Computed values

Calculations on an O atom (bonded to 2 In, 1 Ga and 1 Zn; to 1 In, 1 Ga and 1 Zn without the defect; 2.89 Å from the defect) at an O vacancy holding one H (charge +1; as H on metal; the missing O was bonded to 2 In and 2 Ga; nearest metals Ga at 1.9 Å, In at 2.2 Å, Ga at 2.6 Å, In at 2.8 Å and In at 3.5 Å) in amorphous InGaZnO4 quenched at 270 K/ps with DFT (r2SCAN) (remark: such values missed their lab check; a learned potential made the glass) yield a C_Q (e²qQ/h) of ¹⁷O of -3.58 MHz and an EFG tensor asymmetry of 0.64.

Calculations on an O atom (bonded to 3 Ga; 3.57 Å from the defect) at interstitial H (charge -1; as a hydroxyl; nearest metals Ga at 2.0 Å, Ga at 2.5 Å, Ga at 2.5 Å, Ga at 3.1 Å and Ga at 3.7 Å) in a-Ga2O3 with DFT (r2SCAN) (remark: such values missed their lab check; a learned potential made the glass; metals trap two of the electrons, and in HSE06 such forms are almost never as stable as charge +1) yield a C_Q (e²qQ/h) of ¹⁷O of 4.46 MHz and an EFG tensor asymmetry of 0.77.

With HSE06 on r2SCAN geometries, we obtain for an O atom (bonded to 1 In, 1 Ga and 1 Zn; to 2 In, 1 Ga and 1 Zn without the defect; 2.76 Å from the defect) at interstitial H (charge -1; as H on metal; nearest metals In at 1.8 Å, Zn at 2.0 Å, In at 2.8 Å, In at 2.9 Å and Ga at 2.9 Å) in amorphous In-Ga-Zn-O (In:Ga:Zn = 2:1:1) (remark: such values missed their lab check; a learned potential made the glass; usually not the lowest form at this charge) a C_Q (e²qQ/h) of ¹⁷O of -4.36 MHz.